Task: estimate the DFT (r2SCAN) result for BaSiN2 (Cmce).
Answer: electrons' distance to the next band at their edge 0.36 eV, holes' least distance to the next band, among the states near their edge 0.19 eV, hole mass in the lightest direction 0.67 mₑ, hole mass in the heaviest direction 5.56 mₑ, distance from the holes' edge to the other spin's 0.00 eV and holes' distance to the next band at their edge 0.38 eV

Task: estimate the DFT (r2SCAN) result for monoclinic Bi2Te2O5(TeO3)2 (No. 14).
Answer: electrons' distance to the next band at their edge 0.00 eV, holes' least distance to the next band, among the states near their edge 0.00 eV, hole mass in the lightest direction 4.87 mₑ, hole mass in the heaviest direction 9.26 mₑ, distance from the holes' edge to the other spin's 0.00 eV and holes' distance to the next band at their edge 0.08 eV

Task: estimate the r2SCAN+rVV10 result for Cu2CdSiTeSe3 (Cm).
Answer: electrons' distance to the next band at their edge 1.09 eV, holes' least distance to the next band, among the states near their edge 0.00 eV, hole mass in the lightest direction 0.46 mₑ, hole mass in the heaviest direction 1.51 mₑ, distance from the holes' edge to the other spin's 0.00 eV and holes' distance to the next band at their edge 0.02 eV

Q: What does r2SCAN+rVV10 give for cubic AcAlO3 (No. 221)?
A: The electrons' distance to the next band at their edge is 0.00 eV, the holes' least distance to the next band, among the states near their edge is 0.00 eV, the hole mass in the lightest direction is 1.45 mₑ, the hole mass in the heaviest direction is 1.45 mₑ, the distance from the holes' edge to the other spin's is 0.00 eV and the holes' distance to the next band at their edge is 0.00 eV.

Q: What does DFT (r2SCAN) give for monoclinic Ag2MgSiS4 (No. 7)?
A: The electrons' distance to the next band at their edge is 1.11 eV, the holes' least distance to the next band, among the states near their edge is 0.12 eV, the hole mass in the lightest direction is 1.43 mₑ, the hole mass in the heaviest direction is 2.60 mₑ, the distance from the holes' edge to the other spin's is 0.00 eV and the holes' distance to the next band at their edge is 0.23 eV.

Q: What does r2SCAN+rVV10 give for Sr3Al2O6 (I4/mmm)?
A: The electrons' distance to the next band at their edge is 1.77 eV, the holes' least distance to the next band, among the states near their edge is 0.07 eV, the hole mass in the lightest direction is 0.76 mₑ, the distance from the holes' edge to the other spin's is 0.00 eV and the holes' distance to the next band at their edge is 0.11 eV.

Task: estimate the DFT (r2SCAN) result for Ca4ZnO5 (C2/m).
Answer: electrons' distance to the next band at their edge 1.70 eV, holes' least distance to the next band, among the states near their edge 0.00 eV, hole mass in the lightest direction 1.37 mₑ, hole mass in the heaviest direction 14.25 mₑ, distance from the holes' edge to the other spin's 0.00 eV and holes' distance to the next band at their edge 0.13 eV

Task: estimate the DFT (r2SCAN) result for tetragonal Cd4BeTe5 (No. 82).
Answer: electrons' distance to the next band at their edge 2.21 eV, holes' least distance to the next band, among the states near their edge 0.00 eV, hole mass in the lightest direction 0.60 mₑ, hole mass in the heaviest direction 0.64 mₑ, distance from the holes' edge to the other spin's 0.00 eV and holes' distance to the next band at their edge 0.00 eV

Task: estimate the DFT (r2SCAN) result for orthorhombic Ra2Sc2O5 (No. 55).
Answer: electrons' distance to the next band at their edge 0.14 eV, holes' least distance to the next band, among the states near their edge 0.00 eV, hole mass in the lightest direction 2.38 mₑ, hole mass in the heaviest direction 17.15 mₑ, distance from the holes' edge to the other spin's 0.00 eV and holes' distance to the next band at their edge 0.00 eV

Q: What does r2SCAN+rVV10 give for AgCd2GaS4 (Pmn21)?
A: The electrons' distance to the next band at their edge is 1.48 eV, the holes' least distance to the next band, among the states near their edge is 0.02 eV, the hole mass in the lightest direction is 0.57 mₑ, the hole mass in the heaviest direction is 2.08 mₑ, the distance from the holes' edge to the other spin's is 0.00 eV and the holes' distance to the next band at their edge is 0.10 eV.

Q: What does r2SCAN+rVV10 give for rhombohedral BiScS3 (No. 161)?
A: The electrons' distance to the next band at their edge is 0.17 eV, the holes' least distance to the next band, among the states near their edge is 0.21 eV, the hole mass in the lightest direction is 0.95 mₑ, the hole mass in the heaviest direction is 1.03 mₑ, the distance from the holes' edge to the other spin's is 0.00 eV and the holes' distance to the next band at their edge is 0.57 eV.

Q: What does r2SCAN+rVV10 give for Nd5As2O10Cl (C2/m)?
A: The electrons' distance to the next band at their edge is 0.41 eV, the holes' least distance to the next band, among the states near their edge is 0.21 eV, the hole mass in the lightest direction is 2.75 mₑ, the hole mass in the heaviest direction is 6.13 mₑ, the distance from the holes' edge to the other spin's is 0.00 eV and the holes' distance to the next band at their edge is 0.42 eV.